At the optB88-vdW level, the (110) surface of Au8Zn2Sn in C2/m (7.7 Å film) (remark: doubtful: it includes the strain energy of another functional's geometry) shows a surface energy of 0.8 J/m^2.